First-principles data

Compound, Symmetry, Theory, Remark, Result
As2Te2S, "R-3m, no. 166", r2SCAN with spin–orbit coupling, "The undoped crystal's own electrons and holes change the coefficient by 10 μV/K or more up to 10¹⁸ per cm³ at 600 K and up to 10¹⁹ at 900 K, and the second set's often at heavier doping and lower temperature too. Those values hang on the gap, and on giving electrons and holes the same relaxation time. r2SCAN usually makes a gap too narrow. HSE06 gives these bands a gap of 0.81 eV", intrinsic Seebeck coefficient along the a axis at 300 K -512 μV/K; undoped c-axis Seebeck coefficient at 300 K 497 μV/K
Sr3SbN, "P63/mmc, no. 194", HSE06 with spin–orbit coupling, -, intrinsic Seebeck coefficient along the a axis at 900 K 36 μV/K; undoped c-axis Seebeck coefficient at 900 K 83 μV/K
Ca4GeN4, P21/c, r2SCAN with spin–orbit coupling, -, Seebeck coefficient S of the undoped material at 900 K -967 μV/K
Pd2As, "Cmc21, no. 36", HSE06 with spin–orbit coupling, -, undoped c-axis Seebeck coefficient at 300 K -7 μV/K; undoped c-axis Seebeck coefficient at 600 K -7 μV/K; undoped c-axis Seebeck coefficient at 900 K -3 μV/K
BiSnBS4, "P21, no. 4", HSE06 with spin–orbit coupling, -, thermoelectric power of the undoped crystal along its second-best conducting axis at 900 K -454 μV/K
MnAlSi, "Pnma, no. 62", HSE06 with spin–orbit coupling, -, intrinsic b-axis thermopower at 900 K -419 μV/K; undoped c-axis Seebeck coefficient at 900 K -936 μV/K
Ag3SbS4, "Pmn21, no. 31", HSE06 with spin–orbit coupling, -, Seebeck coefficient S of the undoped material at 600 K -726 μV/K
Sr2Bi3, "Pnna, no. 52", r2SCAN with spin–orbit coupling, "The undoped crystal's own electrons and holes change the coefficient by 10 μV/K or more up to 10²¹ per cm³ at 300 K, up to 10²¹ at 600 K and up to 10²¹ at 900 K, and the second set's often at heavier doping and lower temperature too. Those values, of which some even have their sign reversed, hang on the overlap, and on giving electrons and holes the same relaxation time. r2SCAN can close a real gap. HSE06 gives these bands no gap", undoped c-axis Seebeck coefficient at 300 K -7 μV/K
PtGeS3, "C2/m, no. 12", HSE06 with spin–orbit coupling, -, Seebeck coefficient S of the undoped material at 900 K -670 μV/K
stibnite Sb2S3, Pnma, r2SCAN with spin–orbit coupling, -, Seebeck coefficient S of the undoped material at 600 K -588 μV/K
Ge3Si13, "P1, no. 1", r2SCAN with spin–orbit coupling, "The undoped crystal's own electrons and holes change the coefficient by 10 μV/K or more up to 10¹⁹ per cm³ at 900 K, and the second set's often at heavier doping and lower temperature too. Those values hang on the gap, and on giving electrons and holes the same relaxation time. r2SCAN usually makes a gap too narrow. HSE06 gives these bands a gap of 1.06 eV", Seebeck coefficient S of the undoped material in its most conductive direction at 600 K -20 μV/K; Seebeck coefficient S of the undoped material in its most conductive direction at 900 K 4 μV/K; thermoelectric power of the undoped crystal along its second-best conducting axis at 900 K -6 μV/K; undoped Seebeck coefficient along the third-best conducting direction at 900 K -11 μV/K
La4As2O4S5, "P1, no. 1", r2SCAN with spin–orbit coupling, -, Seebeck coefficient S of the undoped material at 900 K -128 μV/K
YNbPd2Sn2, "Pmn21, no. 31", r2SCAN with spin–orbit coupling, "The undoped crystal's own electrons and holes change the coefficient by 10 μV/K or more up to 10¹⁹ per cm³ at 600 K and up to 10²⁰ at 900 K, and the second set's often at heavier doping and lower temperature too. Those values, of which some even have their sign reversed, hang on the gap, and on giving electrons and holes the same relaxation time. HSE06 gives these bands a gap of 0.54 eV", Seebeck coefficient S of the undoped material at 600 K -86 μV/K; Seebeck coefficient S of the undoped material at 900 K -67 μV/K
NbNiTe5, Cmcm, HSE06 with spin–orbit coupling, -, intrinsic Seebeck coefficient along the a axis at 300 K 3 μV/K; intrinsic Seebeck coefficient along the a axis at 600 K 5 μV/K; intrinsic Seebeck coefficient along the a axis at 900 K 7 μV/K
C7H9N2NaO6, "P-1, no. 2", r2SCAN with spin–orbit coupling, "The undoped crystal's own electrons and holes change the coefficient by 10 μV/K or more up to 10¹⁸ per cm³ at 900 K, and the second set's often at heavier doping and lower temperature too. Those values hang on the gap, and on giving electrons and holes the same relaxation time. r2SCAN usually makes a gap too narrow. HSE06 gives these bands a gap of 2.17 eV; The holes are so heavy that they may hop rather than move in bands, which the calculation assumes", undoped Seebeck coefficient along the third-best conducting direction at 900 K 415 μV/K
K2PtAs2, Cmcm, r2SCAN with spin–orbit coupling, "The undoped crystal's own electrons and holes change the coefficient by 10 μV/K or more up to 10¹⁸ per cm³ at 300 K, up to 10²⁰ at 600 K and up to 10²⁰ at 900 K, and the second set's often at heavier doping and lower temperature too. Those values, of which some even have their sign reversed, hang on the gap, and on giving electrons and holes the same relaxation time. r2SCAN usually makes a gap too narrow", Seebeck coefficient S of the undoped material at 300 K 110 μV/K
SrAgScSe3, "P21/m, no. 11", HSE06 with spin–orbit coupling, -, Seebeck coefficient S of the undoped material at 600 K -163 μV/K
As2Te2Se, "R-3m, no. 166", HSE06 with spin–orbit coupling, -, intrinsic Seebeck coefficient along the a axis at 300 K -532 μV/K; undoped c-axis Seebeck coefficient at 300 K 557 μV/K
Ca2Ga2Se2S3, "P-3m1, no. 164", r2SCAN with spin–orbit coupling, -, Seebeck coefficient S of the undoped material at 600 K -866 μV/K
Zr3Pt4Sb4, "I-42m, no. 121", HSE06 with spin–orbit coupling, -, Seebeck coefficient S of the undoped material at 600 K 51 μV/K
SrGaAs, Pnma, r2SCAN with spin–orbit coupling, "The undoped crystal's own electrons and holes change the coefficient by 10 μV/K or more up to 10²⁰ per cm³ at 300 K, up to 10²⁰ at 600 K and up to 10²⁰ at 900 K, and the second set's often at heavier doping and lower temperature too. Those values hang on the overlap, and on giving electrons and holes the same relaxation time. r2SCAN can close a real gap", intrinsic Seebeck coefficient along the a axis at 300 K -8 μV/K
Ba2Ge, "Pnma, no. 62", HSE06 with spin–orbit coupling, -, Seebeck coefficient S of the undoped material at 900 K -45 μV/K
AgRhGeS4, "Imma, no. 74", HSE06 with spin–orbit coupling, -, intrinsic Seebeck coefficient along the a axis at 900 K -499 μV/K; intrinsic b-axis thermopower at 900 K -440 μV/K; undoped c-axis Seebeck coefficient at 900 K -341 μV/K
layered hexagonal MgMoN2, -, r2SCAN with spin–orbit coupling, "The undoped crystal's own electrons and holes change the coefficient by 10 μV/K or more up to 10¹⁸ per cm³ at 900 K, and the second set's often at heavier doping and lower temperature too. Those values hang on the gap, and on giving electrons and holes the same relaxation time. r2SCAN usually makes a gap too narrow. HSE06 gives these bands a gap of 1.24 eV", intrinsic Seebeck coefficient along the a axis at 600 K 12 μV/K; intrinsic Seebeck coefficient along the a axis at 900 K 2 μV/K